compound  space group  functional  remark  harmonic mean of the directional hole effective masses [m_0]
Ge₂SeTe  R3m  GGA-PBE  doubtful  0.087
CO₄Si  C222₁  GGA-PBEsol  -  1.918